First-principles data

When rock-salt ScN in Fm-3m is calculated with SevenNet-l3i5 (machine-learned potential), the polycrystalline longitudinal sound velocity is 9.498 km s⁻¹, the polycrystalline transverse sound velocity is 5.726 km s⁻¹ and the θ_D from elastic constants is 835.9 K. In the lab, it shows a Debye temperature of 721 K.
When a 2D slab of SnS2 (bilayer, parallel stacking, S above subsurface S) is calculated with MS2, the electron affinity is 5.1 eV.